DFT results

At the HSE06 hybrid DFT level, N_O in a-InGaZnO₄ (fourfold O site in the pristine host, with Ga at 1.89 Å, Zn at 2.07 and 2.15 Å, and In at 2.13 Å) (remark: a learned potential made the glass; not checked against measurements, and a related check on crystals missed; one site in one model) shows an O-vacancy filling reaction energy vs. ½N₂ (q_empty = 0, q_filled = -1, EF at CBM, favorable below zero) of 0.69 eV and an O-vacancy filling reaction energy vs. ½N₂ (q_empty = +2, q_filled = -1, EF at CBM, favorable below zero) of 1.12 eV.